Calculated properties

r2SCAN with HSE06 band edges run on ZrOs2 on c-BN(001) (remark: this method failed its lab check) finished: electron barrier = 3.53 eV, hole barrier = 2.25 eV
r2SCAN+rVV10 with HSE06 band edges run on P63/mmc Ti2GaN(0001) on R-3 ZnTiO3(0001) (remark: this method failed a lab check: a barrier's change between two metals on one substrate) finished: electron barrier = 0.67 eV, hole barrier = 4.09 eV
r2SCAN+rVV10 run on Fm-3m Ir2P(100) on P4/mmm FePt(001) finished: work of separation = 6.52 J/m², shortest distance across = 2.58 Å, contact potential = 0.71 eV
DFT-r2SCAN run on N_C at the SiO₂/4H-SiC(0001) interface, at a coverage of 1.74 × 10¹⁴ atoms cm⁻² (remark: a nearly equal site gives another shift; includes band bending; a lone dopant may differ; an idealized interface; this method failed its lab check) finished: potential step from the dopant (rise of SiO2's bands against SiC's) = -1.24 eV
r2SCAN+rVV10 run on WSi₂(110)/rhombohedral Ga₂O₃(0001) interface (remark: this method failed a lab check: work of separation) finished: work of separation = 1.31 J/m²
r2SCAN+rVV10 run on Pd₄Se(100)/Ba₃V₂O₈(011̄2) interface (remark: this method failed a lab check: work of separation) finished: work of separation = 0.83 J/m²
r2SCAN+rVV10 run on Zn₃P₂(100)/SrF₂(110) interface finished: work of separation = 0.79 J/m², shortest distance across = 2.03 Å, interface dipole = 2.45 eV
r2SCAN with HSE06 band edges run on Ta2Si on Si(001), with segregated P (remark: this method failed its lab check) finished: electron barrier = 0.31 eV, hole barrier = 0.81 eV
a dielectric-dependent hybrid + SOC run on interface of Na₀.₅K₀.₅NbO₃ with KTaO₃ (substrate: SrTiO₃(001)) finished: hole barrier from the first layer into the second = 0.174 eV, calculated first layer's gap = 3.110 eV, calculated second layer's gap = 3.854 eV
r2SCAN with hybrid band edges run on amorphous Ga0.6Sr0.4O1.3 on GaN (remark: a learned potential made the glass) finished: hole barrier = 1.033 eV
r2SCAN+rVV10 run on YIr₂(110)/AlSb(110) interface (remark: this method failed a lab check: work of separation) finished: work of separation = 2.70 J/m²
r2SCAN+rVV10 with HSE06 band edges run on antimonene on SnS2 (remark: unreliable, as it has next to no gap; this method failed a lab check: barrier for holes) finished: hole barrier from the lower sheet into the upper = -2.432 eV
r2SCAN+rVV10 with HSE06 band edges run on 2D heterostructure In2Se3-oct/PdS₂ finished: electron barrier from the lower sheet into the upper = -1.328 eV
r2SCAN with HSE06 band edges run on YRh₂/GaP(001) interface (remark: this method failed its lab check) finished: electron barrier = 1.14 eV, hole barrier = 1.09 eV
r2SCAN+rVV10 run on Pb(111) bonded to MgSiN₂(010) finished: spacing = 2.57 Å
r2SCAN with HSE06 band edges run on TaPd₃/Si(110) interface (remark: this method failed its lab check) finished: electron barrier = 0.57 eV, hole barrier = 0.55 eV